chlorine substituting for molybdenum at the (211) twin boundary in C11b MoSi2, one solute per 0.85 nm² of GB, occupying the Mo site that is most compressed by r²SCAN (remark: not checked against measurements) → energy change on moving the solute from a substitutional site in bulk MoSi2 to the segregation site -1.42 eV
Cl on the Mo site at the coincidence interface between tetragonal MoSi2(110) and Ta-terminated TaN(0001) in the WC structure, solute occupying the most open Mo site, one per 0.71 nm², surface cells matched 4:9, rotated by 0.1°, TaN strained 2.8% and 2.5% by r²SCAN (remark: not checked against measurements; an idealized interface, with no sites tried inside the TaN) → energy change on moving the solute from a substitutional site in bulk MoSi2 to the segregation site -3.31 eV
Si substituting for Mo at the coincidence interface of tetragonal MoSi2(110) with Si-terminated 3C-SiC(111), substituting on the most compressed Mo site, one antisite atom per 0.71 nm², matched at 4:9 surface cells, rotated by 0.1°, SiC strained by -2% and -2.3% by r²SCAN (remark: not checked against measurements; an idealized interface, with no sites tried inside the SiC) → energy change on moving the solute from a substitutional site in bulk MoSi2 to the segregation site -1.76 eV
Cl substituting for Mo at the metastable form of the coincidence interface of tetragonal MoSi2(110) with O-terminated α-quartz SiO2(0001), solute coverage 1 atom per 1.59 nm², 9:7 coincidence cell, 19° rotation, SiO2 strained 4.4% and 4% by r²SCAN (remark: not checked against measurements; an idealized interface, with no sites tried inside the SiO2; the partner has distorted; the clean interface may be only metastable; a lower, rearranged form isn't counted; the host has moments that may be an artifact; the solute relaxes over 1 Å off that site) → min E_seg vs. substitutional solute in bulk MoSi2 (E_seg < 0: segregation favored) -7.00 eV
Cl substituting for Mo at the coincidence interface of tetragonal MoSi2(110) with Ti-terminated TiN(111), solute coverage 1 atom per 0.71 nm², 4:9 coincidence cell, 0.1° rotation, TiN strained 0.9% and 0.6% by PBEsol (remark: not checked against measurements; an idealized interface, with no sites tried inside the TiN) → min E_seg vs. substitutional solute in bulk MoSi2 (E_seg < 0: segregation favored) -3.12 eV
S substituting for Si at the coincidence interface of tetragonal MoSi2(110) with two sheets of graphene, one solute atom per 0.71 nm², matched at 4:13 surface cells, rotated by 13.9°, graphene strained by 2.1% and 1.8% by RPBE+D4 (remark: not checked against measurements; an idealized interface, with no sites tried inside the graphene; the solute relaxes over 1 Å off that site) → min E_seg vs. substitutional solute in bulk MoSi2 (E_seg < 0: segregation favored) -1.49 eV
Cl substituting for Mo at the coincidence interface of tetragonal MoSi2(110) with Ti(0001), substituting for Mo 0.6 Å from the interface plane, towards the Ti, one solute atom per 0.71 nm², matched at 4:9 surface cells, rotated by 0.1°, Ti strained by 2.8% and 2.5% by r²SCAN (remark: not checked against measurements; an idealized interface, with no sites tried inside the Ti; the solute relaxes over 1 Å off that site) → energy change on moving the solute from a substitutional site in bulk MoSi2 to the segregation site -3.91 eV
S substituting for Si at the coincidence interface of tetragonal MoSi2(110) with β-Si3N4(0001), solute in place of Si, 1.0 Å away from the interface plane, areal density one solute per 0.53 nm², 3:1 cell matching, rotation angle 29.9°, Si3N4 in-plane strains of 3.1% and 2.8% by r²SCAN (remark: not checked against measurements; an idealized interface, with no sites tried inside the Si3N4) → energy change on moving the solute from a substitutional site in bulk MoSi2 to the segregation site -1.60 eV
Mo substituting for Si at the coincidence interface of tetragonal MoSi2(110) with N-terminated wurtzite AlN(000-1), substituting on the most open Si site, one antisite atom per 0.71 nm², matched at 4:9 surface cells, rotated by 0.1°, AlN strained by -2.8% and -3.1% by r²SCAN (remark: not checked against measurements; an idealized interface, with no sites tried inside the AlN) → energy change on moving the solute from a substitutional site in bulk MoSi2 to the segregation site -3.13 eV